crystal  space group  system  functional  result
LuCoGaO$_4$  Cm  -  PBEsol+DMFT  largest lasting moment of a d shell in the paramagnet 2.865 μB; largest instantaneous moment of a d shell 2.890 μB
HfV$_2$C$_2$  R-3m  +3% uniaxial strain along [11-20]  PBEsol+DMFT  largest lasting moment of a d shell in the paramagnet 0.142 μB; largest instantaneous moment of a d shell 1.765 μB; mass enhancement of the quasiparticles 1.204
Hf$_2$Fe$_6$B  Fm-3m  -  PBEsol+DMFT  largest lasting moment of a d shell in the paramagnet 0.801 μB; largest instantaneous moment of a d shell 1.905 μB; mass enhancement of the quasiparticles 1.920
Ti$_4$IrAu  P4/mmm  -  PBEsol+DMFT  largest lasting moment of a d shell in the paramagnet 0.103 μB; largest instantaneous moment of a d shell 1.660 μB; mass enhancement of the quasiparticles 1.130
Pb$_2$TiTaO$_6$  P4/mmm  -  PBEsol+DMFT  largest lasting moment of a d shell in the paramagnet 0.305 μB; largest instantaneous moment of a d shell 1.286 μB; mass enhancement of the quasiparticles 1.459
CaCu$_2$O$_3$  Pmmn  -  PBEsol+DMFT  largest lasting moment of a d shell in the paramagnet 0.820 μB; largest instantaneous moment of a d shell 0.929 μB
V3NP  I4/mcm  -  PBEsol+DMFT  largest lasting moment of a d shell in the paramagnet 0.546 μB; largest instantaneous moment of a d shell 1.931 μB; mass enhancement of the quasiparticles 1.440
MgMnMo2O8  P2  -0.5% biaxial strain in the (010) plane  PBEsol+DMFT  largest lasting moment of a d shell in the paramagnet 4.765 μB; largest instantaneous moment of a d shell 4.791 μB
Nb$_4$Ag  I4/m  -  PBEsol+DMFT  largest lasting moment of a d shell in the paramagnet 0.127 μB; largest instantaneous moment of a d shell 1.748 μB; mass enhancement of the quasiparticles 1.123
IrCo$_4$Ag  P3m1  -  PBEsol+DMFT  largest lasting moment of a d shell in the paramagnet 1.044 μB; largest instantaneous moment of a d shell 1.688 μB; mass enhancement of the quasiparticles 2.451
Ta$_2$FeSi$_2$  P4/mbm  at 4 GPa  PBEsol+DMFT  largest lasting moment of a d shell in the paramagnet 0.067 μB; largest instantaneous moment of a d shell 1.683 μB; mass enhancement of the quasiparticles 1.100
ordered Hf$_{0.5}$Zr$_{0.5}$TiVRu  P-4m2  -  PBEsol+DMFT  largest lasting moment of a d shell in the paramagnet 2.194 μB; largest instantaneous moment of a d shell 2.696 μB
MnN$_2$Se$_2$  P-3m1  -3% biaxial strain in the (0001) plane  PBEsol+DMFT  largest lasting moment of a d shell in the paramagnet 3.325 μB; largest instantaneous moment of a d shell 3.549 μB
AuRhO$_2$  R-3m  -  PBEsol+DMFT  largest lasting moment of a d shell in the paramagnet 0.000 μB; largest instantaneous moment of a d shell 1.009 μB
Co$_2$Cu$_7$Sn$_3$  P3m1  -  PBEsol+DMFT  largest lasting moment of a d shell in the paramagnet 0.383 μB; largest instantaneous moment of a d shell 1.381 μB; mass enhancement of the quasiparticles 1.458
B2 CoGa  Pm-3m  -1.5% biaxial strain in the (111) plane  PBEsol+DMFT  largest lasting moment of a d shell in the paramagnet 0.196 μB; largest instantaneous moment of a d shell 1.362 μB; mass enhancement of the quasiparticles 1.471